Compound & Symmetry & System & Functional & Remark & Result \\
\hline
beta-Si3N4 & - & O_{i}, charge +1, spin 1/2, about C1 symmetry, nucleus: Si with 4 N at 1.69 to 1.80 Å, 1.8 Å from the atom with the most spin, the lower in isotropic coupling's size of 2 such & r2SCAN on HSE06 geometries & - & net spin on the atom (in its Voronoi cell) 0.004 electrons \\
monoclinic HfO2 & P21/c & interstitial Ni, charge +1, spin 1/2, about Ci symmetry, nucleus: Ni with 4 O at 1.98 to 1.99 Å and 2 Hf at 2.47 to 2.48 Å, part of the defect and with the most spin & r2SCAN on HSE06 geometries & - & net spin on the atom (in its Voronoi cell) 0.866 electrons \\
alpha-Al2O3 & - & C_{Al}-N_{O} associate, charge -1, spin 1/2, about C1 symmetry, nucleus: Al with 6 O at 1.75 to 2.13 Å, 3.12 Å from the atom with the most spin & r2SCAN on HSE06 geometries & this charge is never the stable one & net spin on the atom (in its Voronoi cell) 0.008 electrons \\
4H-SiC & P63mc, No. 186 & Cl_{C}-V_{Si} associate, 4H polytype, charge +1, spin 1, on the hexagonal site of Si and the quasi-cubic site of C, about Cs symmetry, nucleus: Si with 4 C at 1.83 to 1.91 Å, 1.83 Å from the atom with the most spin, mean of 2 alike & PBEsol on HSE06 geometries & - & net spin on the atom (in its Voronoi cell) 0.007 electrons \\
Si & - & Y_{i}, charge 0, spin 3/2, about Td symmetry, nucleus: Y with 10 Si at 2.56 to 2.84 Å, part of the defect and with the most spin & r2SCAN on HSE06 geometries & the ground state is unsure; probably depends on the cell's size & net spin on the atom (in its Voronoi cell) 0.395 electrons \\
alpha-quartz SiO2 & P3221 & interstitial Au, charge 0, spin 1/2, about C1 symmetry, nucleus: Si with 4 O at 1.62 to 1.71 Å and 1 Au at 2.42 Å, 2.42 Å from the atom with the most spin & HSE06 & this charge is never the stable one & net spin on the atom (in its Voronoi cell) 0.090 electrons; net s spin on the atom (in its PAW sphere) 0.006 electrons; net p spin on the atom (in its PAW sphere) 0.015 electrons; net d spin on the atom (in its PAW sphere) 0.011 electrons \\
zinc-blende SiGe & F-43m & Cu on Si's site, an ordered alloy, charge -2, spin 1/2, about Cs symmetry, nucleus: Si with 4 Ge at 2.41 Å, 5.88 Å from the atom with the most spin, mean of 2 alike & PBEsol on HSE06 geometries & - & net spin on the atom (in its Voronoi cell) 0.035 electrons \\
Si2N2O & Cmc21, No. 36 & P_{Si}-H_{i} associate, charge -1, spin 1/2, about C1 symmetry, nucleus: Si with 1 O at 1.62 Å and 3 N at 1.72 to 1.73 Å, 2.74 Å from the atom with the most spin & HSE06 & this charge is never the stable one & net spin on the atom (in its Voronoi cell) 0.006 electrons; net s spin on the atom (in its PAW sphere) 0.001 electrons; net p spin on the atom (in its PAW sphere) 0.001 electrons; net d spin on the atom (in its PAW sphere) 0.001 electrons \\
HfZrO4 & Pc & vacancy of O next to a vacancy of O, polar orthorhombic phase, Hf and Zr in alternate (001) planes, charge -1, spin 1/2, on the O site with 2 Hf and 2 Zr at a mean 2.19 Å and the O site with 2 Hf and 2 Zr at a mean 2.19 Å, about C1 symmetry, nucleus: Zr with 6 O at 2.07 to 2.24 Å, 3.4 Å from the atom with the most spin & DD-PBE0 on HSE06 geometries & this charge is never the stable one & net spin on the atom (in its Voronoi cell) 0.064 electrons \\
GaN & - & B_{Ga}-V_{Ga} associate, charge -1, spin 1, about C1 symmetry, nucleus: Ga with 4 N at 1.92 to 1.95 Å, 3.98 Å from the atom with the most spin & HSE06 & - & net spin on the atom (in its Voronoi cell) -0.002 electrons; net s spin on the atom (in its PAW sphere) -0.005 electrons; net p spin on the atom (in its PAW sphere) -0.011 electrons; net d spin on the atom (in its PAW sphere) 0.010 electrons \\
ZnO & - & Cu_{Zn}-V_{Zn} associate, charge 0, spin 3/2, about C1 symmetry, nucleus: Cu with 4 O at 1.82 to 1.94 Å, part of the defect and with the most spin & PBEsol on HSE06 geometries & another electronic state than HSE06's; sensitive to the k-mesh & net spin on the atom (in its Voronoi cell) 0.795 electrons \\